Hf$_2$MoFe$_3$ intermetallic [R$\bar{3}$m]
functional: hybrid DFT (HSE06)
remark: not the ground state
DOS within ~0.4 eV of E$_F$: 0.420 states/eV per atom
spin polarisation near the Fermi level: 14.77 %
max. atomic spin moment m$_s$: 2.746 μB

hafnium zirconium oxide Hf$_3$Zr$_9$O$_4$ [R32], neutral oxygen vacancy ($\mathrm{V_{O}}$) (next to 3 Hf and 3 Zr), 32-atom supercell
functional: DFT (PBEsol)
DOS within ~0.4 eV of E$_F$: 0.647 states/eV per atom

cadmium zinc lead arsenide CdZnPb$_2$As$_4$ [I$\bar{4}$]
functional: hybrid DFT (HSE06)
DOS within ~0.4 eV of E$_F$: 0.047 states/eV per atom

Th$_5$Pb$_4$ intermetallic [P6$_3$/mcm], arsenic incorporated on the lead sublattice ($\mathrm{As_{Pb}}$) (9-fold site), 1-in-16 replacement
functional: DFT (PBEsol)
DOS within ~0.4 eV of E$_F$: 0.866 states/eV per atom

Ti$_3$Rh$_2$In$_3$ intermetallic [P$\bar{6}$2m]
functional: hybrid DFT (HSE06)
DOS within ~0.4 eV of E$_F$: 0.348 states/eV per atom

tantalum tungsten germanide TaWGe [P31m], titanium incorporated on the tantalum sublattice ($\mathrm{Ti_{Ta}}$), 1-in-9 replacement
functional: hybrid DFT (HSE06)
DOS within ~0.4 eV of E$_F$: 0.320 states/eV per atom

Hf3C2Sb [P63/mmc], neutral Sb-on-Hf antisite (3-fold site), 48-atom cell
functional: BLYP
DOS within ~0.4 eV of E$_F$: 0.353 states/eV per atom

cobalt platinum selenide CoPtSe$_4$, aluminum incorporated on the cobalt sublattice ($\mathrm{Al_{Co}}$) in a sheet, 1-in-6 replacement
functional: HSEsol
DOS within ~0.4 eV of E$_F$: 0.308 states/eV per atom

Mn$_2$Fe$_3$PtNi$_2$ intermetallic [Pm]
functional: r2SCAN+rVV10
DOS within ~0.4 eV of E$_F$: 0.624 states/eV per atom
spin polarisation near the Fermi level: -48.60 %
max. atomic spin moment m$_s$: 3.727 μB

Co2Al2Si [P-3m1], Cd substituting for Al, 1 in 12
functional: mBEEF
DOS within ~0.4 eV of E$_F$: 0.590 states/eV per atom

SrRu2Ge2 [I4/mmm], Al substituting for Ge, 1 in 10
functional: vdW-DF3-opt2
DOS within ~0.4 eV of E$_F$: 0.538 states/eV per atom

zinc gallium oxide Zn$_3$GaO$_4$ [I$\bar{4}$2m]
functional: DFT (PBEsol)
DOS within ~0.4 eV of E$_F$: 0.106 states/eV per atom

NbRu2Pt [P4/mmm], Mo substituting for Nb, 1 in 8
functional: SOGGA
DOS within ~0.4 eV of E$_F$: 0.765 states/eV per atom

calcium lanthanum selenide CaLa$_3$Se$_4$ [Cmmm], neutral lanthanum vacancy ($\mathrm{V_{La}}$) (site 2 of 2), 32-atom supercell
functional: r2SCAN+D3(BJ)-ATM+SOC
DOS within ~0.4 eV of E$_F$: 0.467 states/eV per atom

PdNiZn$_5$ intermetallic [P4/mmm], platinum incorporated on the nickel sublattice ($\mathrm{Pt_{Ni}}$), 1-in-4 replacement
functional: AM05
DOS within ~0.4 eV of E$_F$: 0.331 states/eV per atom

W$_2$RuAl$_5$ intermetallic [P4/mmm]
functional: MS1
DOS within ~0.4 eV of E$_F$: 0.560 states/eV per atom

In$_6$AsSb$_5$ [Amm2]
functional: EV93
DOS within ~0.4 eV of E$_F$: 0.336 states/eV per atom

vanadium platinum nitride V$_3$PtN [Pm$\bar{3}$m], hydrogen incorporated on the nitrogen sublattice ($\mathrm{H_{N}}$), 1-in-7 replacement
functional: rMS-RPBEl
DOS within ~0.4 eV of E$_F$: 0.866 states/eV per atom

YAl$_6$ intermetallic [P4/nbm], neutral yttrium-on-aluminum antisite defect ($\mathrm{Y_{Al}}$) (5-fold site), 28-atom supercell
functional: GAM
DOS within ~0.4 eV of E$_F$: 0.402 states/eV per atom

Co$_2$Al$_5$ intermetallic [P6$_3$/mmc]
functional: SOGGA11
DOS within ~0.4 eV of E$_F$: 0.301 states/eV per atom

MgCuSb [Pnma], Pd substituting for Cu, 1 in 8
functional: DFT (r2SCAN)
DOS within ~0.4 eV of E$_F$: 0.169 states/eV per atom

WMo2Cr [P4/mmm]
functional: r2SCAN+rVV10
DOS within ~0.4 eV of E$_F$: 0.620 states/eV per atom

Mo$_2$Se$_3$Te [Pm], tungsten incorporated on the molybdenum sublattice ($\mathrm{W_{Mo}}$) (next to 2 Mo, 5 Se and 1 Te), 1-in-8 replacement
functional: r2SCAN+D3(BJ)
DOS within ~0.4 eV of E$_F$: 0.245 states/eV per atom

IrCuAl$_6$ intermetallic [P4/mmm], cobalt incorporated on the copper sublattice ($\mathrm{Co_{Cu}}$), 1-in-4 replacement
functional: HSE12
DOS within ~0.4 eV of E$_F$: 0.308 states/eV per atom

Ta$_2$MoCo$_8$Ni intermetallic [P3m1], neutral nickel-on-cobalt antisite defect ($\mathrm{Ni_{Co}}$) (next to 7 Co, 1 Mo, 1 Ni and 3 Ta), 36-atom supercell
functional: HSE03
remark: doubtful: the cells may be in different spin or electronic states, so their differences needn't come from the stated change
DOS within ~0.4 eV of E$_F$: 0.530 states/eV per atom
spin polarisation near the Fermi level: -4.67 %
total spin moment per cell: 37.63 μB

W$_2$IrCo intermetallic [P4/mmm], iron incorporated on the cobalt sublattice ($\mathrm{Fe_{Co}}$), 1-in-8 replacement
functional: DFT (r2SCAN)
DOS within ~0.4 eV of E$_F$: 0.560 states/eV per atom

niobium molybdenum selenide Nb$_2$Mo$_3$Se$_{10}$, nanosheet
functional: hybrid DFT (HSE06)
DOS within ~0.4 eV of E$_F$: 0.155 states/eV per atom

zirconium vanadium oxide Zr$_3$VO [Cmcm]
functional: DFT (PBEsol)
DOS within ~0.4 eV of E$_F$: 0.999 states/eV per atom
spin polarisation near the Fermi level: -5.08 %
max. atomic spin moment m$_s$: 1.148 μB

niobium sulfide Nb$_2$S [P4/nmm]
functional: rVV10
DOS within ~0.4 eV of E$_F$: 0.627 states/eV per atom

molybdenum tungsten silicide Mo$_3$W$_3$Si$_2$ [R32]
functional: r2SCAN-L
DOS within ~0.4 eV of E$_F$: 0.465 states/eV per atom
ΔH$_{mix}$ relative to Mo$_3$Si (Pm$\bar{3}$n) and W$_3$Si (Pm$\bar{3}$n): -3.216 meV per atom

Nb$_3$Fe$_7$CoAl intermetallic [P3m1]
functional: TASK
remark: not the ground state
DOS within ~0.4 eV of E$_F$: 0.671 states/eV per atom
spin polarisation near the Fermi level: 5.89 %
max. atomic spin moment m$_s$: 2.689 μB

BaZnGa [P-6m2]
functional: optB88-vdW
DOS within ~0.4 eV of E$_F$: 0.840 states/eV per atom